| Compound | Space group | Theory | Calculated density [g/cc] | Energy above the convex hull of competing phases [meV per atom] | DOS at the Fermi level [per eV per atom] |
|---|---|---|---|---|---|
| Nb₂Fe | Pmmm | DFT (PBEsol) | 8.85 | 91 | 0.89 |